Computed values

rev-vdW-DF2 predicts that a single Mo adatom on Si(100)-(2×1), with one OH and one H on each dimer, and every OH on the same side of the row (surface reaction allowed) (remark: the same calculation in r2SCAN+rVV10 missed its lab check; an atom lies within the surface; it reacts with the surface, and a lower structure may well be missing) has an adsorption energy relative to the isolated gas-phase atom (positive = exothermic) of 3.51 eV.
r2SCAN+rVV10 gives a single Au adatom on Ru(0001), with a quarter layer of O in hcp hollows (2×2) (adsorption only, no surface reaction) (remark: this method missed its lab check; the slab's magnetism may be an artefact) an adsorption energy relative to the isolated gas-phase atom (positive = exothermic) of 3.22 eV.